GGA-PBE predicts that Sn2PbS3 (P-3m1) has a heat of formation of -0.5 eV/atom.
GGA-PBEsol gives the point defect Cs_{Ba} in barium metal (Im-3m) (1 out of 32) an average DOS within approximately ±0.4 eV of the Fermi level of 1.414 states/eV per atom.
RPBE predicts that Li2ZnGe2O6 (P2) has a conduction-band effective mass of 0.41 m₀.
PBE+D3(BJ) gives CuGaI4 (C2/m) a mean spacing of neighbouring layers of 6.661 Å.
GGA-PBE predicts that the (110) surface of B2 YRh (Pm-3m) (12.0 Å film) has an average DOS within approximately ±0.2 eV of the Fermi level of 0.653 states/eV per atom.
GGA-PBE predicts that a (100) film of ZrAl3 (about 8 Å thick, with Ir for the outermost Al) has an average nearest-neighbor distance of 2.561 Å, a distance between the outermost atomic planes of 6.443 Å and a separation between a replacement atom and the closest atom in the rest of the thin film of 2.498 Å.
GGA-PBEsol predicts that the point defect Mo_{Ta} in K2TaNbO6 (P4/mmm) (1 out of 4) has a length of lattice vector a of 3.975 Å, a c-axis lattice parameter of 7.958 Å, an average distance from the dopant site to its 6 nearest neighbors of 1.947 Å and a ΔV_atom/V_atom of -0.733 %.
SevenNet-0 (machine-learned potential) predicts that the neutral point defect Br_{i} in ScV2N2Br (P-6m2) (relative to the pure elements, supercell of 24 atoms) has a formation energy E_f of -1.1 eV.
LDA predicts that a sheet of 6H-CdI2 (P-3m1) (1 layer) has an electron affinity χ of 4.0 eV.
GGA-PBEsol predicts that Li2In5Ag (I4/mmm) has a volume of 21 Å³ per atom.
GGA-PBEsol gives a neutral O interstitial in Ga2AlAs3 (Cm) (30-atom cell) a maximum host-atom displacement of 0.477 Å.
GGA-PBE gives NbMnP (Pnma) a magnetic moment per atom of 0.4 μB/atom.